Computed values

When Sc3Ti2GaCo6 in Immm is calculated with DFT-PBEsol, the volume is 13.3 Å3/atom.